Simulation summary

formula; symmetry; system; theory; remark; result
alpha-Ti; No. 194; interstitial fluorine atom, at the lowest point of the migration energy curve; GGA-PBEsol; this method missed its lab check; Ω_rel 6.6 Å3
NH2/H-terminated Si(100)-(2×1) (one of each per dimer, all NH2 on the same side of the dimer row); -; "band of the rock of CH3 bonded to Si (the 2nd highest in wavenumber of 3 such; 2 modes per cell) at the reacting site after the step N-H* + SiMe3(NMe2) → N-SiMe3* + HNMe2, computational cell 1.2 nm² in area"; rev-vdW-DF2; "not checked against measurements; the product may have lower forms"; infrared band strength per cell for out-of-plane polarisation 6.8 km/mol
TaCl5 adsorbed on hydroxylated monoclinic HfO2(-111), with 2.3 terminal OH and 2.3 bridging OH per nm²; -; coverage 0.76 per nm², intact; r²SCAN+rVV10; a bond of the surface opens; "net QTAIM charge of the adsorbate -0.28 e; vacuum level shift ΔE_vac due to adsorption 0.62 eV"
HBr(a) → Br(a) + H(a) dissociation step on the Si-terminated NbSi2(10-12) facet; -; -; RPBE//rev-vdW-DF2; the saddle is mainly another motion than the bond's breaking; "Ea from the adsorbed reactant 0.13 eV; transition-state energy relative to the gas-phase reactant 0.17 eV"
CHCHC* dissociation into CHC* and CH* on Ru(10-11); -; -; harmonic transition-state theory on r²SCAN+rVV10//rev-vdW-DF2; the same calculation in rev-vdW-DF2 missed its lab check on barriers; "log10 k_fwd (s⁻¹) at 200 °C 7.4; log10 k_fwd (s⁻¹) at 300 °C 8.4; log10 k_fwd (s⁻¹) at 400 °C 9.1; log10 of the backward rate constant in site⁻¹ s⁻¹ at 300 °C and unit coverages 1.0"
CF4_ads on copper (111); -; -; rev-vdW-DF2; this method missed its lab check; "E_ads (negative if bound) -0.13 eV; E_f [HF(g)/CH4(g)/H2(g) reference] 2.38 eV"
acac adsorbed on Mo(321); -; acac: acetylacetonate; rev-vdW-DF2; this method missed its lab check; E_f [CH4(g)/H2O(g)/H2(g) reference] 1.90 eV
amorphous indium zinc oxide with an atomic In:Zn ratio of 1:1; -; "Zn atom (bonded to 4 O; 3.98 Å from the defect) at an O vacancy (charge 0; the missing O was bonded to 2 In and 2 Zn; nearest metals Zn at 1.6 Å, In at 2.0 Å, Zn at 2.1 Å, In at 2.3 Å and Zn at 3.4 Å)"; LAK on r²SCAN geometries; "such values missed their lab check; a learned potential made the glass; it may ionize in a larger cell"; ⁶⁷Zn quadrupolar coupling constant C_Q -24.4 MHz
Nb5Ge3B; No. 193; -; r2SCAN meta-GGA; -; "cell parameter a 7.742 Å; c lattice constant 5.326 Å"
interstitial H in a stack of monoclinic HfO2(010) between TiN(001) electrodes with 3.7 more O per nm²; -; 10.9 Å from the electrode's outer plane at interface 1, in the monoclinic HfO2, 9.4×10¹³ per cm²; LAK; "one site in one model; includes a wider rearrangement of the stack; only one void was searched; not checked against measurements"; formation energy at the metal gate Fermi level, chemical potential from H2 molecules 1.17 eV
gas-phase dissociative ionization e⁻ + AlCl3(thf) → AlCl2(thf)⁺ + Cl + 2 e⁻; -; thf: tetrahydrofuran; r²SCAN-D4//ωB97X-D3(BJ); not checked against measurements; thermodynamic threshold energy at 0 K 11.01 eV
YAG (Y3Al5O12); No. 230; arsenic-for-aluminum substitution, substitutional site 16a, coordination number 6 with O ligands, mean bond length at the site 1.92 Å; DD-RSH-CAM; the host's gap may be too wide; "transition level ε(2+/0) measured from the VBM 5.07 eV; transition level ε(2+/0) measured down from the CBM 3.02 eV"
amorphous indium gallium oxide with an atomic In:Ga ratio of 3:1; -; "O atom (neighbours Ga at 1.80 Å (which has 4 O), In at 2.16 Å (6 O), In at 2.18 Å (5 O); 2.98 Å from the defect) at an O vacancy (charge +2; the missing O was bonded to 2 In and 1 Ga; nearest metals In at 2.5 Å, In at 2.6 Å, Ga at 2.9 Å, Ga at 3.1 Å and In at 3.5 Å)"; r²SCAN with a full core hole; "such values missed their lab check; a learned potential made the glass"; "E_onset(with defect) − E_onset(without defect) for the same atom's O K-edge absorption -0.23 eV; shift in the center of gravity of the O K-edge absorption relative to the same atom without the defect 0.09 eV"
the reaction BN* → B* + N* on Si-terminated PtSi(011) (axes b < a < c); -; -; rev-vdW-DF2; "the surface itself rearranges; the barrier may be far too high, as the path may not begin at the reactant's lowest pose"; "B-N bond length in the transition state (breaking bond) 2.19 Å; ν_imag of the transition state (magnitude, slab frozen) 255 1/cm; transition-state net Bader charge of the adsorbate -2.59 e; ZPE correction to the forward barrier -0.05 eV"
the reaction C2H2* → CHC* + H* on Ir(211); -; -; harmonic transition-state theory on rev-vdW-DF2; this method missed its lab check on barriers; "log10 k_fwd (s⁻¹) at 200 °C 9.3; log10 k_fwd (s⁻¹) at 300 °C 10.0; log10 k_fwd (s⁻¹) at 400 °C 10.6; log10 of the backward rate constant in site⁻¹ s⁻¹ at 300 °C and unit coverages 5.5; log10 of the reaction probability per incident gas molecule at 300 °C 0.0"
dried amorphous SiO2 substrate with exposed, strained silicon sites and 1.4 × 10¹⁴ free OH groups per cm²; -; "N atom (in C8H24N4Ta; bonded to 2 C and Ta; accepting an H bond from O; one of 4 alike) of reacted Ta(NMe2)5 (split into C8H24N4Ta (on O) and C2H6N (on Si)), surface concentration Γ = 0.69 nm⁻²"; PBEsol ΔSCF on r²SCAN+rVV10 geometries; "its lab check passed, but had no case like this; one small patch, and a learned potential made the glass; the surface is metastable, as it has a lower form; other products may be lower"; N 1s XPS binding energy referred to the vacuum level of the surface before adsorption and calibrated to a single measured peak 403.62 eV
β-Ga2O3 (C2/m) with W on 1.67% of the Ga sites (6.3×10²⁰ cm⁻³); -; periodic array of neutral dopants, site beside 6 O, at the undoped r2SCAN lattice, site symmetry m, no spin-orbit coupling; r2SCAN meta-GGA; "not checked against measurements; dopant states pin the Fermi level, so the carrier count is an estimate"; "net magnetic moment per dopant 2.82 μ_B; local magnetic moment of W 2.15 μ_B; magnetic moment on the atoms neighboring W 0.10 μ_B"
anatase polymorph of TiO2 with 1 Ga and 1 P incorporated substitutionally at Ti sites for every 8 formula units; -; lowest in energy of the arrangements tried, cell shape and volume relaxed, space group P1; r²SCAN+rVV10; not checked against measurements; "mean bond distance around Ti 1.917 Å; length of the shortest bond to any titanium atom 1.765 Å; effective coordination number of Ti 5.3; largest Ti displacement magnitude u_max from ideal positions 0.26 Å; mean bond distance around Ga 1.844 Å; length of the shortest bond to any gallium atom 1.778 Å"
heavily doped InAs (F-43m) with 3.7% substitution of As by Se ([Se] = 6.6×10²⁰ cm⁻³); -; periodic doping, neutral charge state, lattice vectors held at pristine r2SCAN+rVV10 values, SOC off; HSE06 on r²SCAN geometries; not checked against measurements; "electron Fermi energy (EF − Ec) from the unperturbed host band structure at the same carrier concentration 1.391 eV; density of states at EF with the host bands unperturbed and EF shifted to give the same electron concentration 3.3e+21 per eV per cm³"
CaPtIn; Pnma; r2SCAN structure, axes b < a < c; LAK + Boltzmann transport with a constant mean free path; "the same calculation in r2SCAN missed its lab check; so anisotropic that a polycrystal's value can lie far from the mean"; "effective carrier density derived from the magnitude of the averaged Hall coefficient at 295 K 7.77 ×10²² cm⁻³; Hall mobility at 295 K divided by the mean free path in nm 0.475 cm²/Vs"
an isolated pair of neutral Mn and I atoms; -; lowest electronic state found, spin-unrestricted; scalar-relativistic r²SCAN; -; "net number of unpaired electrons at 0.7 Å 2; net number of unpaired electrons at 0.8 Å 0.00; net number of unpaired electrons at 0.9 Å 0.00; net number of unpaired electrons at 1 Å 2; net number of unpaired electrons at 1.1 Å 2; net number of unpaired electrons at 1.2 Å 4"
HfOsSi; No. 189; -; HSE06 hybrid DFT; "not checked against measurements; the lattice has imaginary phonons at 295 K in one or more functionals"; "G/A (ballistic) across (0001) 0.787 ×10¹⁵ S/m²; G/A (ballistic) across (10-10) 0.235 ×10¹⁵ S/m²; G/A (ballistic) across (11-20) 0.233 ×10¹⁵ S/m²; G/A (ballistic) across (10-11) 0.686 ×10¹⁵ S/m²; direction-averaged specific Sharvin conductance 0.485 ×10¹⁵ S/m²"
initially clean a-InGaZnO4 with substitutional S_O at an areal density of 3.4 nm⁻²; -; periodic surface cell, 1.16 nm² in area; r²SCAN+rVV10; one patch of a glass that a learned potential made; "mean Bader charge before modification of surface In bonded to 2 S of the added atoms 1.84 e; final-state mean Bader charge of surface indium bonded to 2 added S 1.51 e; initial mean bond distance to back-bonded O neighbours, intact bonds, for surface In that takes up 2 added S 2.184 Å; mean d(In–O) of intact back bonds, post-modification, surface In with 2 added S 2.185 Å"
a free-standing (110) film of 8 cation layers cut from polar orthorhombic (Pca21) Hf0.5Zr0.5O2; -; polar axis c, Hf and Zr in alternate planes, with 1 NH3 taken up on each face per 37 Å² cell; r²SCAN+rVV10; not checked against measurements; "γ_surf (mean of both faces, relative to the crystal and free NH3 at 0 K) 1.25 J/m²; E_form from bulk monoclinic P21/c and free molecular NH3 at 0 K 399.0 meV per cation; polymorph energy of the bulk from which the slab was cut, measured from the monoclinic (P21/c) bulk 39.3 meV per cation; total-energy change on adsorption per NH3 added to the pristine slab (negative if stabilizing) -1.632 eV"